* tetragonal Mg5Zr4 [No. 139], +2% (110) biaxial strain: DFT (r2SCAN) density of states within about 0.2 eV of the Fermi energy 0.623 states/eV per atom, energy difference ΔE with respect to the unstrained lattice 4.727 meV per atom, average in-plane stress (tensile positive) 1.604 GPa
* orthorhombic Zr3NbCN2 [No. 44]: DFT (r2SCAN) volume per atom 14 Å³/atom
* orthorhombic ordered Si0.5Ge0.4Sn0.1 [No. 44]: HSEsol theoretical smallest valence-to-conduction band gap at the same k-point 0.531 eV
* Sn4SO7 [R3]: hybrid DFT (HSE06) theoretical smallest valence-to-conduction band gap at the same k-point 1.819 eV
* monoclinic LuBiH2O2S2 [No. 6], lattice parameters set to YLuH2O2S2 values: hybrid DFT (HSE06) mean nearest-neighbour (NN) spacing 1.736 Å, average Bi-site bond length (3 nearest neighbors) 2.492 Å
* CePtPO [P4/nmm], at 16 GPa: DFT (r2SCAN) volume change -10.94 %
* rhombohedral KTlI2 [No. 166], at a pressure of 4 GPa: hybrid DFT (HSE06) theoretical band gap 3.6 eV
* triclinic ordered Cd0.375Hg0.625O [No. 1], at a pressure of 2 GPa: HSE06+D3(BJ) theoretical band gap 1.6 eV